DFT results

| Formula | System | Method | Remark | Result |
|---|---|---|---|---|
| α-cristobalite SiO2(101) at a hydroxyl coverage of 4.9 nm⁻² (one OH per silanol Si) | reaction O-H* + Si(OEt)4 + MeNH2 → O-Si(OEt)3* + EtOH + MeNH2 (first ligand exchange), 1.63 nm² cell | HSE06-D3(BJ)//r²SCAN+rVV10 | r2SCAN+rVV10 missed its lab check on barriers | activation energy from the adsorbed state 0.78 eV; barrier height measured from the separated reactants -1.38 eV; ΔE‡_rev (adsorbed products → TS) 1.12 eV; effective activation barrier E_eff (maximum height of any state above any preceding state, desorption included) 1.61 eV |
| clean Ge(001)-(2×1) surface | reaction AsCl3(g) → AsCl2* + Cl* (dissociative adsorption; the two halves go to the two atoms of one dimer) at whichever two nearby dimer atoms give the lowest path (bare Ge and bare Ge), 2.56 nm² cell | RPBE//r²SCAN+rVV10 | r2SCAN+rVV10 missed its lab check on barriers | activation energy from the adsorbed state 0.07 eV; ETS − E(separated reactants) 0.17 eV; Ea,rev 1.46 eV; overall energy barrier (largest rise from any state to a later one) 0.17 eV |
| H-Si(100) surface (2×1, 1 H on each dimer atom) | etch step (*Si)2(*SiH)SiH + H(g) → (*Si)(*SiH)SiH2 + *Si• (H• breaking the Si-Si back bond; biaxially strained by -2%), 1.14 nm² cell | r²SCAN+rVV10 | this method missed its lab check on barriers; for an etchant aimed at that atom, though a free one may go elsewhere; no saddle was found; semilocal DFT tends to lower or remove radicals' barriers | barrier height above the first point on the reaction path 0.00 eV |
| β-Si3N4(0001) with 6.0 NH2 and 6.0 NH per nm² | reaction N-SiH2(NHtBu)* + NH2 → N-SiH(NHtBu)* + NH3 (hydrogen abstraction by a radical; following N-H* + SiH2(NHtBu)2 → N-SiH2(NHtBu)* + tBuNH2; the grafted Si is bonded to one NH of the surface), 1.50 nm² cell | r²SCAN+rVV10 | not checked against measurements | activation energy from the adsorbed state 0.09 eV; barrier height measured from the separated reactants -0.21 eV; ΔE‡_rev (adsorbed products → TS) 0.88 eV; effective activation barrier E_eff (maximum height of any state above any preceding state, desorption included) 0.31 eV |